DFT results

## gas-phase reaction GeMe3(NiPr2) → GeMe3 + NiPr2
PBE0-D3(BJ) results
remark: not checked against measurements
bond dissociation enthalpy at 298 K: 287.9 kJ/mol
reaction entropy at 298 K and 1 bar: 201 J/(mol K)

## gas-phase reaction CCl2 → CCl + Cl
ωB97M(2)//PBE0-D3(BJ) results
bond dissociation enthalpy at 298 K: 323.3 kJ/mol

## gas-phase reaction Mg(NMe2)2 → Mg(NMe2) + NMe2
PBE0-D3(BJ) results
remark: not checked against measurements
bond dissociation enthalpy at 298 K: 256.9 kJ/mol
reaction entropy at 298 K and 1 bar: 180 J/(mol K)

## gas-phase reaction AgCl(OH2) → AgCl + H2O
ωB97M(2)//PBE0-D3(BJ) results
remark: not checked against measurements
bond dissociation enthalpy at 298 K: 76.4 kJ/mol

## gas-phase reaction GaH2Br → GaHBr + H
CCSD(T)//PBE0-D3(BJ) results
remark: not checked against measurements
bond dissociation enthalpy at 298 K: 330.7 kJ/mol

## the gas-phase reaction ZnEt2(thf) → ZnEt2 + THF, thf: tetrahydrofuran
ωB97M-V//PBE0-D3(BJ) results
remark: not checked against measurements
bond dissociation enthalpy at 298 K: 32.5 kJ/mol
Gibbs energy of reaction at 298 K and 1 bar: -17 kJ/mol
Gibbs energy of reaction at 500 K and 1 bar: -53 kJ/mol
Gibbs energy of reaction at 700 K and 1 bar: -88 kJ/mol

## gas-phase reaction SiMe3(SMe) → SiMe3 + SMe
r2SCAN-D4//PBE0-D3(BJ) results
remark: not checked against measurements
bond dissociation enthalpy at 298 K: 354.3 kJ/mol

## gas-phase reaction TaCl → Ta + Cl
ωB97M-V//PBE0-D3(BJ) in PySCF results
remark: spin-orbit coupling is treated only roughly; a ground state's spin is unsure; the program warned about an electronic state
bond dissociation enthalpy at 298 K: 395.4 kJ/mol

## the gas-phase reaction GaH2(NHMe) → GaH2 + NHMe
ωB97M(2)//PBE0-D3(BJ) results
remark: not checked against measurements
bond dissociation enthalpy at 298 K: 370.9 kJ/mol

## the gas-phase reaction BCl2(NEt2) → BCl2 + NEt2
ωB97M-V//PBE0-D3(BJ) results
remark: not checked against measurements
bond dissociation enthalpy at 298 K: 527.6 kJ/mol
Gibbs energy of reaction at 298 K and 1 bar: 468 kJ/mol
Gibbs energy of reaction at 500 K and 1 bar: 427 kJ/mol
Gibbs energy of reaction at 700 K and 1 bar: 387 kJ/mol

## the gas-phase reaction AlH3(py) → AlH3 + pyridine, py: pyridine
PBE0-D3(BJ) results
remark: this method missed its lab check
bond dissociation enthalpy at 298 K: 128.9 kJ/mol
reaction entropy at 298 K and 1 bar: 125 J/(mol K)

## the gas-phase reaction Ir(acac)(chd) → Ir(chd) + acac, acac: acetylacetonato, chd: 1,3-cyclohexadiene
r2SCAN-D4//PBE0-D3(BJ) results
remark: not checked against measurements
bond dissociation enthalpy at 298 K: 492.5 kJ/mol

## gas-phase reaction CHF3 → CF3 + H
CCSD(T)//PBE0-D3(BJ) results
bond dissociation enthalpy at 298 K: 446.9 kJ/mol

## the gas-phase reaction GaH2(NHtBu) → GaH2 + NHtBu
ωB97M-V//PBE0-D3(BJ) results
remark: not checked against measurements
bond dissociation enthalpy at 298 K: 363.0 kJ/mol
Gibbs energy of reaction at 298 K and 1 bar: 310 kJ/mol
Gibbs energy of reaction at 500 K and 1 bar: 274 kJ/mol
Gibbs energy of reaction at 700 K and 1 bar: 237 kJ/mol

## the gas-phase reaction GaMe2(OPh) → GaMe2 + OPh
PBE0-D3(BJ) results
remark: not checked against measurements
bond dissociation enthalpy at 298 K: 327.6 kJ/mol
reaction entropy at 298 K and 1 bar: 172 J/(mol K)

## the gas-phase reaction Fe(triaz)2 → Fe(triaz) + triaz, triaz: 1,3-diisopropyltriazenido
ωB97M(2)//PBE0-D3(BJ) results
remark: not checked against measurements; a ground state's spin is unsure
bond dissociation enthalpy at 298 K: 415.2 kJ/mol

## gas-phase reaction TaCl4(NEtMe) → TaCl4 + NEtMe
CCSD(T)//PBE0-D3(BJ) results
remark: not checked against measurements
bond dissociation enthalpy at 298 K: 320.4 kJ/mol

## the gas-phase reaction Zn(SiMe3)2 → Zn(SiMe3) + SiMe3
ωB97M-V//PBE0-D3(BJ) results
bond dissociation enthalpy at 298 K: 266.9 kJ/mol
Gibbs energy of reaction at 298 K and 1 bar: 214 kJ/mol
Gibbs energy of reaction at 500 K and 1 bar: 177 kJ/mol
Gibbs energy of reaction at 700 K and 1 bar: 140 kJ/mol

## gas-phase reaction Fe(dmae)2 → Fe(dmae) + dmae, dmae: 2-dimethylaminoethoxo
PBE0-D3(BJ) results
remark: not checked against measurements; the functionals disagree widely; a ground state's spin is unsure
bond dissociation enthalpy at 298 K: 429.3 kJ/mol
reaction entropy at 298 K and 1 bar: 213 J/(mol K)

## gas-phase reaction GeH3(NEt2) → GeH2(NEt2) + H
ωB97M(2)//PBE0-D3(BJ) results
bond dissociation enthalpy at 298 K: 333.3 kJ/mol

## gas-phase reaction Ir(allyl)(chd) → Ir(chd) + allyl, chd: 1,3-cyclohexadiene
ωB97M(2)//PBE0-D3(BJ) results
remark: not checked against measurements
bond dissociation enthalpy at 298 K: 423.8 kJ/mol

## gas-phase reaction InEtCl2 → InEtCl + Cl
ωB97M-V//PBE0-D3(BJ) results
remark: not checked against measurements
bond dissociation enthalpy at 298 K: 384.6 kJ/mol
Gibbs energy of reaction at 298 K and 1 bar: 342 kJ/mol
Gibbs energy of reaction at 500 K and 1 bar: 312 kJ/mol
Gibbs energy of reaction at 700 K and 1 bar: 282 kJ/mol

## the gas-phase reaction SbCl3(OMe2) → SbCl3 + Me2O
CCSD(T)//PBE0-D3(BJ) results
remark: not checked against measurements; a ligand is only loosely held
bond dissociation enthalpy at 298 K: 36.9 kJ/mol

## gas-phase reaction Si(iPr)Cl3 → SiCl3 + iPr
ωB97M-V//PBE0-D3(BJ) results
bond dissociation enthalpy at 298 K: 372.5 kJ/mol
Gibbs energy of reaction at 298 K and 1 bar: 314 kJ/mol
Gibbs energy of reaction at 500 K and 1 bar: 274 kJ/mol
Gibbs energy of reaction at 700 K and 1 bar: 234 kJ/mol